Calculated properties

Formula & System & Method & Total spin population on the Al atoms [electrons] & Total spin population on the Ga atoms [electrons] & Total spin population on the O atoms [electrons] \\
\hline
corundum (alumina) & substitutional Ga on the Al site, +1 charge state, S = 1/2, symmetry close to C1 & PBEsol on HSE06 geometries & -0.01 & 0.00 & 1.00 \\